First-principles data

Tl$_{2}$Sr$_{2}$Pb$_{2}$Mg$_{3}$Ge$_{4}$Se$_{16}$ (I$\bar{4}$2d) by hybrid DFT (HSE06) => net magnetic moment μ 0.00 Bohr magnetons per atom
Cs$_{4}$BeSb$_{2}$ (R$\bar{3}$m) by r2SCAN+rVV10 => formation energy from the elements -0.52 eV atom⁻¹
GaAlN$_{2}$ (Pmn2$_{1}$) by r2SCAN+rVV10 => density 4.78 g/cm3, decomposition energy ΔE$_{d}$ (compound minus competing phases) 5 meV atom⁻¹, cohesive energy E$_{c}$ 5.28 eV atom⁻¹
Zn$_{3}$WO$_{6}$ (Pa$\bar{3}$), temperature: 300 by Boltzmann equation in PET-OMat, on a structure that the potential relaxed and DFT didn't => mean lattice thermal conductivity κ$_{L}$ at 300 K (BTE, machine learning potential) 2.26 W/mK, maximum directional lattice thermal conductivity κ$_{lat}$ at T = 300 K (BTE with MLIP force constants) 2.26 W/mK, phonon thermal conductivity κ$_{ph}$ in the direction where it is lowest, from the Boltzmann equation with an ML potential at 300 K 2.26 W/mK, max/min LTC anisotropy at 300 K (MLIP-BTE) 1.00, average lattice thermal conductivity without isotope scattering at 300 K from the Boltzmann transport equation with a machine-learned interatomic potential 2.27 W/mK, mean relative phonon linewidth at 300 K (BTE, machine-learning potential) 4.65 %